Pt3Sn/Re/Pd(111) at +2% strain, 50 °C; RPBE; d-band centre -2.76 eV; lowest exchange energy with the second layer 0.29 eV; CO adsorption energy -0.932 eV
CsZn₂AlS₄ [Ima2, No. 46]; r2SCAN+rVV10; volume 27.8 Å³ per atom
InP with 2×10¹⁴ cm⁻³ Be at +0.5% strain; VASP (r2SCAN); binding energy 35.0 meV; rms radius 2.86 nm; freeze-out temperature 55.8 K
Na₃YCl₆ [R-3, No. 148]; r2SCAN+rVV10; net moment 0.00 μB per atom